Simulation summary

With PBEsol on HSE06 geometries, we obtain for a Zn_Si center in beta-Si3N4 (charge 0, spin 1, about Cs symmetry, nucleus: N with 2 Si at 1.74 to 1.75 Å and 1 Zn at 1.95 Å, with the most spin) an isotropic ¹⁴N hfcc of 7.82 MHz, a ¹⁴N anisotropic hyperfine constant b (A∥ = a + 2b) of 13.4 MHz, a ¹⁴N nuclear quadrupole coupling constant of 2.86 MHz and a Voronoi atomic spin population ρ of 0.554 electrons.

Calculations on a Ge_Ga-v_Ga pair in GaN (gallium nitride) (charge +1, spin 3/2, about C1 symmetry, nucleus: N with 3 Ga at 1.93 to 1.94 Å, with the most spin) with PBEsol on HSE06 geometries (remark: the ground state is unsure) yield an isotropic ¹⁴N hfcc of 7.94 MHz, a ¹⁴N anisotropic hyperfine constant b (A∥ = a + 2b) of 10.4 MHz, a ¹⁴N nuclear quadrupole coupling constant of 2.90 MHz and a Voronoi atomic spin population ρ of 0.704 electrons.

Calculations on an As_Al center in AlN (aluminum nitride) (charge -3, spin 1/2, about C1 symmetry, nucleus: N with 4 Al at 1.81 to 2.04 Å, 2.42 Å from the atom with the most spin) with DD-PBE0 on HSE06 geometries (remark: this charge is never the stable one) yield an isotropic ¹⁴N hfcc of 5.58 MHz, a ¹⁴N anisotropic hyperfine constant b (A∥ = a + 2b) of 2.16 MHz, a ¹⁴N nuclear quadrupole coupling constant of 0.35 MHz and a Voronoi atomic spin population ρ of 0.040 electrons.